Computed values

| Crystal | Symmetry | Case | Functional | Remark | Result |
|---|---|---|---|---|---|
| NbMoSe4 | P-6m2 | -1.2% biaxial strain in the (0001) plane | rev-vdW-DF2 | - | E(ε) − E(0) 4.117 meV/atom; mean biaxial stress (tension positive) -2.443 GPa |
| W3MoS4Se4 | Pmm2 | +2% biaxial strain in the (010) plane, other dimensions held | PET-OMat-S+D3(BJ) (machine-learned potential) | - | E(ε) − E(0) 11.49 meV/atom; mean biaxial stress (tension positive) 4.708 GPa |
| TiSnS4 | - | sheet, +3% biaxial strain in its plane | MACE-MPA-0 (machine-learned potential) | - | E(ε) − E(0) 16.14 meV/atom; mean in-plane stress (σ_xx + σ_yy)/2 (negative in compression) 2.159 N/m |
| L11 PtCu | R-3m | +2% uniaxial strain along [0001], other dimensions held | MEAM (force field) | - | E(ε) − E(0) 3.486 meV/atom; uniaxial stress σ (positive in tension) 3.930 GPa |
| MnPdTe2 | P-3m1, #164 | -1.5% uniaxial strain along [0001] | SevenNet-0 (machine-learned potential) | - | E(ε) − E(0) 0.872 meV/atom; uniaxial stress σ (positive in tension) -0.813 GPa |
| Ti5Nb | Pmmm, #47 | +1.2% biaxial strain in the (010) plane | optB88-vdW | doubtful | E(ε) − E(0) 1.124 meV/atom |
| InGaPSb | Pmm2, #25 | +2.4% biaxial strain in the (100) plane, other dimensions held | PBEsol | - | E(ε) − E(0) 12.86 meV/atom; mean biaxial stress (tension positive) 3.100 GPa |
| LaBiAl2O6 | R32, #155 | +2.25% shear strain between [1-100] and [0001] | MACE-MPA-0+D3(BJ) (machine-learned potential) | doubtful: the cells may differ in a second way, such as a distortion that only some of them made, so their differences needn't come from the stated change | E(ε) − E(0) -0.816 meV/atom; τ_shear 1.460 GPa |
| Y2Sc3N5 | R-3m, #166 | -0.75% biaxial strain in the (10-10) plane | SevenNet-l3i5 (machine-learned potential) | - | E(ε) − E(0) 1.703 meV/atom; mean biaxial stress (tension positive) -2.877 GPa |
| cotunnite-type SnCl2 | - | +3% biaxial strain in the (100) plane | vdW-DF | - | E(ε) − E(0) 4.807 meV/atom; mean biaxial stress (tension positive) 0.824 GPa |
| cubic LaAlO3 | Pm-3m, #221 | +0.8% biaxial strain in the (001) plane | PET-MAD-S 1.6 (machine-learned potential) | - | E(ε) − E(0) 1.618 meV/atom; mean biaxial stress (tension positive) 2.942 GPa |
| hexagonal diamond (C) | - | -0.8% biaxial strain in the (0001) plane | LCBOP (force field) | - | E(ε) − E(0) 2.964 meV/atom; mean biaxial stress (tension positive) -10.71 GPa |
| Fe3CoPdNi7 | Pmm2 | -0.75% biaxial strain in the (001) plane | PET-OMat-S (machine-learned potential) | - | E(ε) − E(0) 0.730 meV/atom; mean biaxial stress (tension positive) -1.408 GPa |
| PtNiSi2 | Pmn21, #31 | +1.12% shear strain between [010] and [100] | SevenNet-0 (machine-learned potential) | - | E(ε) − E(0) 0.253 meV/atom; τ_shear 0.525 GPa |
| BP | P63/mmc, #194 | +1% uniaxial strain along [1-100] | vdW-DF-cx | - | E(ε) − E(0) 1.837 meV/atom; uniaxial stress σ (positive in tension) 3.722 GPa |
| Nb3MoCo12 | P4/mmm, #123 | +2% biaxial strain in the (001) plane | SevenNet-0 (machine-learned potential) | - | E(ε) − E(0) 4.923 meV/atom; mean biaxial stress (tension positive) 3.063 GPa |
| NiCrO4 | Cmcm, #63 | -0.8% biaxial strain in the (001) plane | MACE-MPA-0 (machine-learned potential) | - | E(ε) − E(0) 0.777 meV/atom; mean biaxial stress (tension positive) -1.264 GPa |
| 4H-SiC | P63mc, #186 | -1.2% biaxial strain in the (0001) plane | PBE | - | E(ε) − E(0) 5.714 meV/atom; mean biaxial stress (tension positive) -7.347 GPa |
| NbPtS4 | - | 2D sheet, +4.8% biaxial strain in its plane | PBE | - | E(ε) − E(0) 35.39 meV/atom; mean in-plane stress (σ_xx + σ_yy)/2 (negative in compression) 3.093 N/m |
| RbAu | Pm-3m, #221 | -4.5% biaxial strain in the (001) plane | MACE-MPA-0 (machine-learned potential) | - | E(ε) − E(0) 11.40 meV/atom; mean biaxial stress (tension positive) -1.169 GPa |
| Mg2AuCu3 | R-3m, #166 | -0.75% biaxial strain in the (0001) plane | EAM (force field) | - | E(ε) − E(0) 0.754 meV/atom; mean biaxial stress (tension positive) -1.017 GPa |
| ordered Si0.5Ge2.5N4 | Pm, #6 | +1.5% biaxial strain in the (001) plane | PBEsol | - | E(ε) − E(0) 5.839 meV/atom; mean biaxial stress (tension positive) 5.255 GPa |
| spinel Co2SiO4 | - | +3% biaxial strain in the (001) plane | rigid-ion Morse (force field) | - | E(ε) − E(0) 14.01 meV/atom; mean biaxial stress (tension positive) 7.216 GPa |
| HfW3Mo2N6 | C2/m | -1.2% biaxial strain in the (001) plane | SevenNet-0 (machine-learned potential) | - | E(ε) − E(0) 7.640 meV/atom; mean biaxial stress (tension positive) -10.19 GPa |
| SnPtS3Se | - | 2D sheet, +6% uniaxial strain along a shortest lattice vector | PBE | - | E(ε) − E(0) 29.68 meV/atom; uniaxial stress as force per unit width (positive for tension) 4.024 N/m |
| akimotoite (MgSiO3) | R-3, #148 | -1% uniaxial strain along [0001] | rigid-ion Morse (force field) | - | E(ε) − E(0) 0.956 meV/atom; uniaxial stress σ (positive in tension) -3.315 GPa |
| ordered Ta0.5Nb0.5Ru3 | P4/mmm, #123 | +1.6% biaxial strain in the (001) plane | LDA | doubtful | E(ε) − E(0) 7.708 meV/atom |
| h-BN-type MgO | - | +0.75% uniaxial strain along [0001] | PBE | - | E(ε) − E(0) 0.343 meV/atom; uniaxial stress σ (positive in tension) 1.451 GPa |
| Ruddlesden–Popper Li2SrTa2O7 | I4/mmm, #139 | +2.4% biaxial strain in the (001) plane | r²SCAN | - | E(ε) − E(0) 15.21 meV/atom; mean biaxial stress (tension positive) 8.426 GPa |
| ZrPtS4 | C2/m, #12 | +1.6% uniaxial strain along [001] | PET-OMAD-S+D3(BJ) (machine-learned potential) | - | E(ε) − E(0) 1.298 meV/atom; uniaxial stress σ (positive in tension) 1.357 GPa |
| Hf2ZrTiS8 | P2/m | -2% biaxial strain in the (001) plane | SevenNet-0+D3(BJ) (machine-learned potential) | - | E(ε) − E(0) 8.231 meV/atom; mean biaxial stress (tension positive) -3.209 GPa |
| Sc5YN6 | C2/m, #12 | +2% uniaxial strain along [100] | PET-OMat-S (machine-learned potential) | - | E(ε) − E(0) 4.441 meV/atom; uniaxial stress σ (positive in tension) 5.706 GPa |